Formula  Symmetry  Method  Result  observed
Tl2Ag2ZrSe4  C2/m, monoclinic  r²SCAN+rVV10 shifted to the HSE06 gap  zero-frequency electronic refractive index 3.29; ε_inf 10.8; real refractive index (589 nm) 4.35; Δn(λ → ∞) 0.286; birefringence at 589 nm 1.244; direct absorption onset at α = 1 μm⁻¹ 1.12 eV  -
Y6CoBr10  P-1, triclinic  r²SCAN+rVV10 shifted to the HSE06 gap  zero-frequency electronic refractive index 2.44; ε_inf 5.95; real refractive index (589 nm) 2.19; Δn(λ → ∞) 0.111; birefringence at 589 nm 0.324; direct absorption onset at α = 1 μm⁻¹ 0.90 eV  -
ordered CuGa0.5Al0.5Te2  I-42m, tetragonal  r²SCAN+rVV10 shifted to the HSE06 gap  zero-frequency electronic refractive index 3.04; ε_inf 9.23; real refractive index (589 nm) 3.54; Δn(λ → ∞) 0.103; birefringence at 589 nm 0.122; direct absorption onset at α = 1 μm⁻¹ 1.25 eV  -
KZnSb  P63/mmc, hexagonal  r²SCAN+rVV10 shifted to the HSE06 gap  zero-frequency electronic refractive index 2.98; ε_inf 8.90; real refractive index (589 nm) 3.32; Δn(λ → ∞) 0.990; birefringence at 589 nm 1.056; direct absorption onset at α = 1 μm⁻¹ 1.44 eV  -
Li2ScAlS4  Imma, orthorhombic  r²SCAN shifted to the HSE06 gap  zero-frequency electronic refractive index 2.42; ε_inf 5.87; real refractive index (589 nm) 2.56; Δn(λ → ∞) 0.042; birefringence at 589 nm 0.067; reciprocal dispersive power 12  -
PbIr4S8  C2, monoclinic  r²SCAN shifted to the HSE06 gap  zero-frequency electronic refractive index 3.68; ε_inf 13.5; real refractive index (589 nm) 4.36; Δn(λ → ∞) 0.183; birefringence at 589 nm 0.826; direct absorption onset at α = 1 μm⁻¹ 1.26 eV  -
Tl3Ce2NpSe6  C2/m, monoclinic  r²SCAN+rVV10 shifted to the HSE06 gap  zero-frequency electronic refractive index 2.52; ε_inf 6.37; real refractive index (589 nm) 2.68; Δn(λ → ∞) 0.050; birefringence at 589 nm 0.097; direct absorption onset at α = 1 μm⁻¹ 2.55 eV  -
Nb2Ru3Sn2  R3m  r²SCAN shifted to the HSE06 gap  zero-frequency electronic refractive index 4.88; ε_inf 23.8; real refractive index (589 nm) 6.17; Δn(λ → ∞) 0.080; birefringence at 589 nm 0.322; direct absorption onset at α = 1 μm⁻¹ 1.46 eV  -
Ba2ScHO3  P4/nmm  r²SCAN shifted to the HSE06 gap  zero-frequency electronic refractive index 1.95; ε_inf 3.82; real refractive index (589 nm) 2.00; Δn(λ → ∞) 0.031; birefringence at 589 nm 0.035; reciprocal dispersive power 31  -
K5MnCl8  Cmmm, orthorhombic  r²SCAN+U+rVV10 shifted to the HSE06 gap  zero-frequency electronic refractive index 1.57; ε_inf 2.48; real refractive index (589 nm) 1.62; Δn(λ → ∞) 0.087; birefringence at 589 nm 0.126; direct absorption onset at α = 1 μm⁻¹ 2.72 eV  -
Cs3RbMo2O8  P-3m1  r²SCAN shifted to the HSE06 gap  zero-frequency electronic refractive index 1.75; ε_inf 3.05; real refractive index (589 nm) 1.77; Δn(λ → ∞) 0.028; birefringence at 589 nm 0.030; reciprocal dispersive power 38  -
Rb3ScTa2O8  P-3m1, trigonal  r²SCAN shifted to the HSE06 gap  zero-frequency electronic refractive index 1.77; ε_inf 3.14; real refractive index (589 nm) 1.80; Δn(λ → ∞) 0.043; birefringence at 589 nm 0.045; reciprocal dispersive power 44  -
RbCaH3  Pm-3m, cubic  r²SCAN shifted to the HSE06 gap  zero-frequency electronic refractive index 1.68; ε_inf 2.82; real refractive index (589 nm) 1.72; reciprocal dispersive power 22; direct absorption onset at α = 1 μm⁻¹ 4.46 eV; calculated E_onset − Eg 0.00 eV  -
Na3Pu4O12  P-1, triclinic  r²SCAN shifted to the HSE06 gap  zero-frequency electronic refractive index 2.18; ε_inf 4.76; real refractive index (589 nm) 2.36; Δn(λ → ∞) 0.131; birefringence at 589 nm 0.165; direct absorption onset at α = 1 μm⁻¹ 2.34 eV  -
BaNiAtO6  C2  r²SCAN+U shifted to the HSE06 gap  zero-frequency electronic refractive index 2.12; ε_inf 4.47; real refractive index (589 nm) 2.33; Δn(λ → ∞) 0.234; birefringence at 589 nm 0.335; direct absorption onset at α = 1 μm⁻¹ 2.21 eV  -
1T-TiS2  -  r²SCAN+rVV10 shifted to the HSE06 gap  zero-frequency electronic refractive index 3.74; ε_inf 14.0; real refractive index (589 nm) 4.40; Δn(λ → ∞) 0.906; birefringence at 589 nm 1.127; direct absorption onset at α = 1 μm⁻¹ 1.16 eV  refractive index = 3.79 (at 589 nm, only one index listed), electronic permittivity = 13.7 (in the basal plane, infrared reflectivity)